chalcopyrite ZnSiN2 by G0W0+BSE => refractive index at 589 nm with excitons 2.263 [experimental value: ZnSiN2 (Pna21): refractive index 2.18 (film, at 676.4 nm, in the basal plane, TM guided mode, assumed to be n_y)]
Ba1 H1 Li1 O1 in P4/nmm, No. 129 by HSE06+BSE => refractive index at 589 nm with excitons 2.189
Ca2GeO4 in Ama2 by HSE06+BSE => refractive index at 589 nm with excitons 1.925
ordered SrHf0.5Zr0.5O3 in Cm, No. 8 by HSE06+BSE => refractive index at 589 nm with excitons 2.041
Ca1 Ga2 N4 Si1 in I-42m, No. 121 by HSE06+BSE => refractive index at 589 nm with excitons 2.397
Al2 Ge1 Mg1 O6 in R3, No. 146, lattice parameters set to MgAl2SnO6 values by HSE06+BSE => refractive index at 589 nm with excitons 1.930
MgZnS2 in P3m1, +3% uniaxial strain along [1-100], other dimensions held by HSE06+BSE => refractive index at 589 nm with excitons 2.412
Cu1 La2 Li1 O2 S2 in P-4m2, No. 115 by HSE06+BSE => refractive index at 589 nm with excitons 2.518
MgSnO3 in Imma by HSE06+BSE => refractive index at 589 nm with excitons 2.025
ordered Al0.8Ga0.2N in Immm, No. 71, (001) plane strained biaxially by -1.2% by HSE06+BSE => refractive index at 589 nm with excitons 2.326
KTaO3 in Pm-3m, started as Pm-3m by HSE06+BSE => refractive index at 589 nm with excitons 2.419 [experimental value: refractive index 2.24 (cubic, single crystal, at 623 nm)]
Ba2ZrGeO6 in Fm-3m, on the lattice of Ba2ZrSnO6 by G0W0+BSE => refractive index at 589 nm with excitons 2.212
At3 Ba4 H4 I1 in I4mm, No. 107 by HSE06+BSE => refractive index at 589 nm with excitons 2.368
Be1 Se4 Zn3 in I-42m, No. 121 by HSE06+BSE => refractive index at 589 nm with excitons 2.804
Rb2CaCl2I2 in I4/mmm, +1% biaxial strain in the (001) plane by HSE06+BSE => refractive index at 589 nm with excitons 1.917
Bi1 Ca2 O6 Ta1 in R-3, No. 148 by HSE06+BSE => refractive index at 589 nm with excitons 2.463